First-principles data

MgTaF6 (space group P-1) was studied in r²SCAN, where its site moments (Ta) equals 0.40 μB.
Within r2SCAN+rVV10, Rb5Cr2S6 (space group C2/c) is found to have a site moments (Cr) of 2.23 μB.
Within r²SCAN, Li6CuB4O10 (space group P-1) is found to have a site moments (Cu) of 0.69 μB.
Within r²SCAN, Sr4RhSb (space group C2/c) is found to have a site moments (Rh) of 0.09 μB.